First-principles data

[EAM (force field)] MgAu2Al in Fm-3m: C11 = 104.4 GPa, C12 = 112.8 GPa, C44 = 42.40 GPa
[rigid-ion Morse (force field)] CaZrO3 in R-3c: C11 = 336.4 GPa, C12 = 155.9 GPa, C13 = 123.3 GPa, C33 = 234.6 GPa, C44 = -183.9 GPa
[HSE06 hybrid DFT] TiIr3Ga2 in P4/mmm, under 5 GPa pressure (remark: doubtful): C11 = 507.3 GPa, C12 = 123.8 GPa
[r2SCAN meta-GGA] Sc3O4Br in P4/mmm (remark: doubtful: the cell is unstable against strain in DFT): C11 = 232.7 GPa, C12 = 92.20 GPa, C13 = 17.79 GPa, C33 = 110.3 GPa, C44 = -18.61 GPa
[DFT (PBEsol)] Hf3SiO8 in I-42m (remark: doubtful: the cell is unstable against strain in DFT): C11 = 364.5 GPa, C12 = 247.2 GPa, C13 = 134.5 GPa, C33 = 362.4 GPa, C44 = -5.75 GPa
[SevenNet-l3i5 (machine-learned potential)] B2 USb: C11 = 78.16 GPa, C12 = 90.52 GPa, C44 = 34.19 GPa
[EAM (force field)] D022 ZrAl3: C11 = 68.88 GPa, C12 = 81.30 GPa, C13 = 61.46 GPa, C33 = 72.55 GPa, C44 = 8.17 GPa
[PET-OMat-S (machine-learned potential)] MoRu4Cu in I422: C11 = 260.4 GPa, C12 = 275.9 GPa, C13 = 182.1 GPa, C33 = 313.1 GPa, C44 = 36.99 GPa
[SevenNet-l3i5 (machine-learned potential)] BaSrPt2O6 in P3m1: C11 = 94.45 GPa, C12 = 33.61 GPa, C13 = 39.22 GPa, C33 = 203.2 GPa, C44 = -2.13 GPa
[EAM (force field)] Pt6Al in R-3: C11 = 211.4 GPa, C12 = 152.6 GPa, C13 = 130.5 GPa, C33 = 254.7 GPa, C44 = -5.20 GPa
[PET-OMat-S (machine-learned potential)] NaCu3S2 in R-3m: C11 = 54.10 GPa, C12 = 99.45 GPa, C13 = 48.25 GPa, C33 = 61.08 GPa, C44 = 0.95 GPa
[N12] Na2GaH5 in P4/mmm (remark: doubtful: the cell is unstable against strain in DFT): C11 = 43.80 GPa, C12 = -4.74 GPa, C13 = 11.56 GPa, C33 = 80.48 GPa, C44 = 3.36 GPa